crystal  method  Cr-S distance to the leaving ligand in the reactant [Å]  total Wiberg-Mayer bond order to the leaving ligand  relaxed force constant of the bond that breaks [N/m]  Bader charge on the leaving ligand in the reactant [e]  electronic dissociation energy to unrelaxed fragments [kJ/mol]
gas-phase reaction Cr(CO)5(SMe2) → Cr(CO)5 + Me2S  PBE0-D3(BJ)  2.405  0.35  102  0.13  153